Computed values

Calculations on tetragonal HgBeS2 (space group I-42d) with HSE06 (remark: doubtful: it includes the strain energy of another functional's geometry) yield a ΔHf of -0.7 eV/atom.
Calculations on trigonal Ca2SrTe3 (space group P-3m1) with r2SCAN yield a ΔHf of -2.0 eV/atom.
With r2SCAN, we obtain for Ti2SiGe (space group Cmmm) a ΔHf of -0.5 eV/atom.
With HSE06, we obtain for trigonal NbHf3CN3 (space group P3m1) (remark: doubtful: it includes the strain energy of another functional's geometry) a ΔHf of -1.4 eV/atom.
Calculations on rhombohedral In7N2P4As (space group R3m) with AM05 (remark: doubtful: it includes the strain energy of another functional's geometry) yield a ΔHf of 0.0 eV/atom.
Calculations on SrSiF6 (space group Fm-3m) with SevenNet-0 (machine-learned potential) yield a ΔHf of -3.5 eV/atom.
Calculations on trigonal Zn2MgAs2 (space group P-3m1) with r2SCAN yield a ΔHf of -0.4 eV/atom.
With r2SCAN+rVV10, we obtain for FeNiZn2 (space group P4/mmm) a ΔHf of -0.1 eV/atom.
Calculations on tetragonal PbGe3Te8 (space group P422) with r2SCAN+SOC (remark: doubtful: it includes the strain energy of another functional's geometry) yield a ΔHf of 0.1 eV/atom.
Calculations on tetragonal AgCsTe (space group P4/nmm) with BEEF-vdW yield a ΔHf of -0.6 eV/atom.
Calculations on triclinic IrCdRbBr5Cl (space group P1) with TM yield a ΔHf of -1.0 eV/atom.
With MACE-MPA-0 (machine-learned potential), we obtain for Mg2SeTe (space group P4/mmm) a ΔHf of -1.0 eV/atom.
With vdW-DF-cx, we obtain for orthorhombic AgRh2V (space group Ama2) (remark: doubtful: it includes the strain energy of another functional's geometry) a ΔHf of -0.1 eV/atom.
Calculations on SrCuGe2Si (space group I4mm) with PBEsol yield a ΔHf of -0.4 eV/atom.
Calculations on Ag2ZnGeS4 (space group Pc) with r2SCAN+SOC yield a ΔHf of -0.5 eV/atom. In the lab, Ag2ZnGeS4 (phase not stated) shows a formation enthalpy of -449.2 kJ/mol, or -0.582 eV/atom (298 K).
With r2SCAN, we obtain for orthorhombic CdK2Te2 (space group Ibam) a ΔHf of -1.1 eV/atom.
With SevenNet-l3i5 (machine-learned potential), we obtain for orthorhombic Hf2PbCaO6 (space group Imm2) a ΔHf of -3.0 eV/atom.
With PBEsol, we obtain for orthorhombic InLiSSe (space group I212121) a ΔHf of -0.9 eV/atom.
With PBEsol, we obtain for cubic Mg2AuHf (space group F-43m) a ΔHf of -0.2 eV/atom.
Calculations on tetragonal CsKO (space group P4/nmm) with LDA yield a ΔHf of -1.0 eV/atom.
With PET-OMat-S (machine-learned potential), we obtain for orthorhombic AuAg3La (space group Imm2) a ΔHf of -0.3 eV/atom.
With PBEsol, we obtain for tetragonal RhCuHf2 (space group P4/mmm) a ΔHf of -0.5 eV/atom.
With LAK, we obtain for tetragonal CaIr2SiPb (space group I4mm) a ΔHf of -0.5 eV/atom.
With PET-OMat-S+D3(BJ) (machine-learned potential), we obtain for hexagonal AuAgCs2Te2 (space group P-6m2) a ΔHf of -0.6 eV/atom.
Calculations on tetragonal Ga2Sr3S6 (space group I4/mmm) with SCAN+rVV10 yield a ΔHf of -1.6 eV/atom.
Calculations on tetragonal InLiHf2 (space group P4/mmm) with rSCAN yield a ΔHf of 0.1 eV/atom.
With r2SCAN+SOC, we obtain for rhombohedral Al2SrP2 (space group R-3m) a ΔHf of -0.9 eV/atom.
Calculations on tetragonal Zr3CuN4 (space group I4/mmm) with MACE-MPA-0 (machine-learned potential) yield a ΔHf of -1.2 eV/atom.
Calculations on tetragonal Sr4GeS5 (space group I4) with optB88-vdW yield a ΔHf of -2.1 eV/atom.
With PBEsol, we obtain for monoclinic VTaTi2C2 (space group Cm) a ΔHf of -0.6 eV/atom.
With PBEsol, we obtain for orthorhombic ZnInTlSiTe4 (space group I222) a ΔHf of -0.2 eV/atom.
Calculations on tetragonal AlAu2Mg (space group P4/mmm) with LAK (remark: doubtful: it includes the strain energy of another functional's geometry) yield a ΔHf of -0.4 eV/atom.